| formula | symmetry | functional | remark | result |
|---|---|---|---|---|
| Li6V2O7 | P-1 | r²SCAN+rVV10 | - | formation energy from the elements -2.4 eV per atom |
| U2Al3Si | R-3m | r2SCAN | - | maximum local moment m_max 2.33 μB; magnetisation μ_0M 0.00 T; absolute spin polarisation at the Fermi level 0.00 %; energy of the lowest non-ferromagnetic order relative to the ferromagnetic state -106 meV per magnetic atom |
| Cd15Be8RuO24 | P1 | r²SCANh | the magnetic order is undecided | maximum local moment m_max 2.45 μB; magnetisation μ_0M 0.08 T |
| Fe₅₃As | R32, No. 155 | r2SCAN | - | formation energy from the elements 0.1 eV per atom |
| MnFe₃Al₄(110) surface | I4/mmm, No. 139 | r2SCAN | - | surface energy σ 1.7 J/m2 |
| La₁₁Y₁₂SbO₂₄(O₂)₁₂(100) surface | Cm, No. 8 | r2SCAN | - | surface energy σ 1.0 J/m2 |
| Zr4GaN2 | Cmcm | r²SCAN+rVV10 | - | volume 16 Å3/atom |
| MgBeSi₂P₄ | I4̄, No. 82 | r2SCAN | - | formation energy from the elements -0.4 eV per atom |
| Rb₃Au₃Sb₂(0001) surface | R3̄m, No. 166 | the study of adsorption in HSE06 (starting from r²SCAN+rVV10's structures) | - | ΔE_ads(CO) at the HSE06 level -0.09 eV |
| alpha-CdSO₄ | Pmn2₁, No. 31 | r2SCAN | - | net spin moment 0.0 μ_B/atom |
| ScRhIn | P6̄2m, No. 189 | r²SCAN+rVV10 | - | net spin moment 0.0 μ_B/atom |
| ordered Mg₀.₂₅Zn₀.₇₅Te | P4̄3m, No. 215 | r2SCAN | - | compression modulus 46 GPa |
| K₂MgGeTe₄ | I4̄2m, No. 121 | r²SCAN+rVV10 | - | volumetric mass density 4.36 g/cc; decomposition energy ΔE_d (compound minus competing phases) -28 meV/atom; energy of cohesion 3.06 eV per atom |
| Ag₃Ge₅P₆ | I4̄3m, No. 217 | r2SCAN | - | formation energy from the elements -0.1 eV per atom |
| Ag₃AuS₂(101̄1) surface | R3̄m, No. 166 | r2SCAN | - | surface energy σ 0.3 J/m2 |
| La₂Ni₄Ge₃As | P4mm, No. 99 | r2SCAN | - | shear modulus G 47 GPa; Young's modulus 125 GPa |